DFT results

amorphous multicomponent oxide with In, Ga and Zn cations in a mole ratio of 10:1:1, O atom (bonded to 4 In; 2.66 Å from the defect) at interstitial H (charge -1; as H on metal; nearest metals In at 1.9 Å, In at 1.9 Å, In at 2.4 Å, Zn at 2.7 Å and In at 3.0 Å); LAK on r2SCAN geometries (remark: such values missed their lab check; a learned potential made the glass; usually not the lowest form at this charge); NQCC C_Q for ¹⁷O: -2.07 MHz
low-density amorphous InGaZnO4 (5.24 g/cm³), O atom (bonded to 3 In and 1 Zn at 2.11 to 2.29 Å), defect-free quenched configuration #7; DFT (r2SCAN) (remark: such values missed their lab check; a learned potential made the glass; the sign means little, as η is near 1); NQCC C_Q for ¹⁷O: 3.10 MHz; ηQ: 0.97
amorphous In-Ga-Zn oxide (In:Ga:Zn = 1:3:6), O atom (bonded to 2 In and 1 Zn; 3.96 Å from the defect) at an O vacancy holding two H (charge +2; as one H on metal and a hydroxyl; the missing O was bonded to 1 In, 1 Ga and 1 Zn; nearest metals Ga at 2.1 Å, Zn at 2.5 Å, In at 2.7 Å, Zn at 3.3 Å and Ga at 3.5 Å); DFT (r2SCAN) (remark: such values missed their lab check; a learned potential made the glass); NQCC C_Q for ¹⁷O: 4.92 MHz; ηQ: 0.88
amorphous multicomponent oxide with In, Ga and Zn cations in a mole ratio of 3:1:2, O atom (bonded to 1 In, 1 Ga and 1 Zn; 3.69 Å from the defect) at an O vacancy (charge 0; the missing O was bonded to 3 In; nearest metals In at 1.3 Å, In at 1.9 Å, In at 2.6 Å, In at 3.6 Å and Zn at 3.8 Å); HSE06 on r2SCAN geometries (remark: such values missed their lab check; a learned potential made the glass); NQCC C_Q for ¹⁷O: -4.75 MHz